{"formula": "hexafluoroacetylacetone (enol) adsorbed on GaN(0001), with NH2 on three in four of the top Ga atoms and NH3 on the rest", "case": "coverage 0.95 per nm², reacted: split into C5HO2F6 (unbound) and H (on N), 1 O-H bond opened", "xc": "HSE06-D3//r2SCAN+rVV10", "remark": "not checked against measurements; the slab has an unscreened polarization field; other products may be lower", "energy of reactive adsorption from the gas phase, negative for exothermic adsorption [eV]": -1.24}
{"formula": "TaCl5 on pristine cubic (bixbyite) In2O3(111)", "case": "coverage 0.56 per nm², reacted: split into TaCl4 (on In and O) and Cl (on In), 1 Ta-Cl bond opened", "xc": "ωB97M-V//r2SCAN+rVV10", "remark": "not checked against measurements; other products may be lower", "energy of reactive adsorption from the gas phase, negative for exothermic adsorption [eV]": -4.18}
{"formula": "SF6 adsorbed on bare hexagonal La2O3(0001)", "case": "coverage 0.83 per nm², reacted: split into SF4 (on La) and 2 × F (on La), 2 S-F bonds opened", "xc": "rev-vdW-DF2//r2SCAN+rVV10", "remark": "not checked against measurements; other products may be lower", "energy of reactive adsorption from the gas phase, negative for exothermic adsorption [eV]": -1.71}
{"formula": "HBr on GaAs(110) with every top Ga capped by one OH and every top As capped by one H", "case": "coverage 0.74 per nm², reacted: split into Br (on Ga) and H (on O), 1 Br-H bond opened", "xc": "HSE06-D3//r2SCAN+rVV10", "remark": "not checked against measurements; the surface is metastable, as it has a lower form; other products may be lower", "energy of reactive adsorption from the gas phase, negative for exothermic adsorption [eV]": -1.32}
{"formula": "adsorbed NF3 on clean InP(110)", "case": "coverage 0.68 per nm², reacted: split into N (on In and P), 2 × F (on P) and F (on In), 3 F-N bonds opened", "xc": "HSE06-D3//r2SCAN+rVV10", "remark": "the same calculation in r2SCAN+rVV10 missed its lab check; other products may be lower", "energy of reactive adsorption from the gas phase, negative for exothermic adsorption [eV]": -7.98}
{"formula": "NO adsorbed on α-cristobalite SiO2(101) with 4.9 Si-CH3 per nm²", "case": "coverage 0.61 per nm², reacted: CH3NO (with CH3 from the surface, on Si)", "xc": "RPBE-D3//r2SCAN+rVV10", "remark": "not checked against measurements; other products may be lower", "energy of reactive adsorption from the gas phase, negative for exothermic adsorption [eV]": -0.49}
{"formula": "Cl2 on aminated m-HfO2(001) (3.8 bridging NH2 and 3.8 bridging OH per nm²)", "case": "coverage 0.95 per nm², reacted: split into Cl (on Hf) and Cl (on N), 1 Cl-Cl bond opened", "xc": "r2SCAN+rVV10", "remark": "not checked against measurements; the surface is metastable, as it has a lower form; other products may be lower", "energy of reactive adsorption from the gas phase, negative for exothermic adsorption [eV]": -1.51}
{"formula": "SiH2(NEt2)2 adsorbed on W(110), with half a layer of O in threefold hollows (2×1)", "case": "coverage 0.59 per nm², reacted: split into SiC8H21N2 (on W) and H (on W), 1 Si-H bond opened", "xc": "r2SCAN+rVV10", "remark": "not checked against measurements; other products may be lower", "energy of reactive adsorption from the gas phase, negative for exothermic adsorption [eV]": -2.27}
{"formula": "SiH2I2 on a fluorinated bixbyite Y2O3(111) slab with 3.1 F in bridging sites per nm²", "case": "coverage 0.52 per nm², reacted: split into SiH2I (on O and Y) and I (on Y), 1 I-Si bond opened", "xc": "HSE06-D3//r2SCAN+rVV10", "remark": "not checked against measurements; other products may be lower", "energy of reactive adsorption from the gas phase, negative for exothermic adsorption [eV]": -3.68}
{"formula": "HCOOH/β-Si3N4(0001) (clean surface)", "case": "coverage 0.67 per nm², reacted: split into OH (on Si) and CHO (on N and Si), 1 C-O bond opened", "xc": "HSE06-D3//r2SCAN+rVV10", "remark": "not checked against measurements; the surface is metastable, as it has a lower form; other products may be lower", "energy of reactive adsorption from the gas phase, negative for exothermic adsorption [eV]": -5.99}
{"formula": "SiHMe3 adsorbed on fluorinated rutile TiO2(110), with 5.2 terminal F and 5.2 bridging F per nm²", "case": "coverage 0.87 per nm², reacted: split into SiC2H6F2 (with F2 from the surface, unbound) and CH4 (unbound), 1 Si-H and 1 Si-C bonds opened and 1 C-H bond formed", "xc": "HSE06-D3//r2SCAN+rVV10", "remark": "not checked against measurements; electrons probably enter the slab's conduction band, so it's sensitive to the cell and method; depends on the slab's thickness; the surface is metastable, as it has a lower form; other products may be lower", "energy of reactive adsorption from the gas phase, negative for exothermic adsorption [eV]": -2.97}
{"formula": "SiHCl3 adsorbate on the clean (0001) surface of titanium", "case": "coverage 0.84 per nm², reacted: split into SiH (on Ti) and 3 × Cl (on Ti), 3 Si-Cl bonds opened", "xc": "r2SCAN+rVV10", "remark": "this method missed its lab check; the slab's magnetism is unchecked; the slab's magnetism is probably much exaggerated; other products may be lower", "energy of reactive adsorption from the gas phase, negative for exothermic adsorption [eV]": -7.23}
{"formula": "Ti(OiPr)4 adsorbed on Si0.5Ge0.5(100)-(2×1), with one Cl on each dimer atom", "case": "coverage 0.41 per nm², reacted: split into TiC9H21O3Cl (with Cl from the surface, unbound) and C3H7O (on Si), 1 Ti-O bond opened", "xc": "HSE06-D3//r2SCAN+rVV10", "remark": "not checked against measurements; one random arrangement of the alloy; other products may be lower", "energy of reactive adsorption from the gas phase, negative for exothermic adsorption [eV]": -1.09}
{"formula": "CO on clean Ge(111)-(2×2) with adatoms and rest atoms", "case": "coverage 0.60 per nm², reacted: its C on 2 Ge, inserted into a surface bond, and in the surface 1 Ge-Ge bond opened", "xc": "rev-vdW-DF2//r2SCAN+rVV10", "remark": "the same calculation in r2SCAN+rVV10 missed its lab check; other products may be lower", "energy of reactive adsorption from the gas phase, negative for exothermic adsorption [eV]": -0.30}
{"formula": "NH2 adsorbed on bare WC(0001), ending in W", "case": "coverage 1.14 per nm², reacted: split into NH (on W) and H (on W), 1 N-H bond opened", "xc": "r2SCAN+rVV10", "remark": "this method missed its lab check; other products may be lower", "energy of reactive adsorption from the gas phase, negative for exothermic adsorption [eV]": -5.60}
{"formula": "adsorbed AsH3 on clean AlN(10-10)", "case": "coverage 1.08 per nm², reacted: split into AsH2 (on Al) and H (on N), 1 As-H bond opened", "xc": "HSE06-D3//r2SCAN+rVV10", "remark": "not checked against measurements; other products may be lower", "energy of reactive adsorption from the gas phase, negative for exothermic adsorption [eV]": -2.37}
{"formula": "acetic acid on the clean IrO2(110) surface", "case": "coverage 0.83 per nm², reacted: split into C2H3O2 (on Ir) and H (on O), 1 O-H bond opened", "xc": "vdW-DF2", "remark": "the same calculation in r2SCAN+rVV10 missed its lab check; the thin slab distorts; other products may be lower", "energy of reactive adsorption from the gas phase, negative for exothermic adsorption [eV]": -3.03}
{"formula": "CF2 on Si(111) terminated by one F atom per surface Si atom", "case": "coverage 0.87 per nm², reacted: CF3 (with F from the surface, on Si)", "xc": "RPBE-D3//r2SCAN+rVV10", "remark": "not checked against measurements; an idealized termination; other products may be lower", "energy of reactive adsorption from the gas phase, negative for exothermic adsorption [eV]": -1.03}
{"formula": "MoO2Cl2 on F-capped TiN(111), one full F layer on the next layer's N sites", "case": "coverage 1.08 per nm², reacted: split into MoOFCl2 (with F from the surface, unbound) and O (on Ti), 1 Mo-O bond opened", "xc": "rev-vdW-DF2", "remark": "not checked against measurements; an idealized termination; other products may be lower", "energy of reactive adsorption from the gas phase, negative for exothermic adsorption [eV]": -0.91}
{"formula": "atomic N adsorbed on hydroxylated MgO(111), with 13.1 bridging OH per nm²", "case": "coverage 1.09 per nm², reacted: NH (with H from the surface, on O)", "xc": "r2SCAN+rVV10", "remark": "not checked against measurements; other products may be lower", "energy of reactive adsorption from the gas phase, negative for exothermic adsorption [eV]": -2.10}
{"formula": "atomic N adsorbed on zinc-blende ZnS(110), with one H2S for each top Zn, a third of them split into SH and H", "case": "coverage 0.82 per nm², reacted: NSH2 (with H2S from the surface, on Zn)", "xc": "rev-vdW-DF2//r2SCAN+rVV10", "remark": "not checked against measurements; the surface is metastable, as it has a lower form; other products may be lower", "energy of reactive adsorption from the gas phase, negative for exothermic adsorption [eV]": -3.69}
{"formula": "SiMe3(NMe2) adsorbed on amorphous Ta2O5 with 4.7 OH per nm²", "case": "coverage 0.79 per nm², reacted: SiC5H16N (with H from the surface, unbound)", "xc": "ωB97M-V//r2SCAN+rVV10", "remark": "not checked against measurements; one small patch, and a learned potential made the glass; the surface is metastable, as it has a lower form; other products may be lower", "energy of reactive adsorption from the gas phase, negative for exothermic adsorption [eV]": -1.43}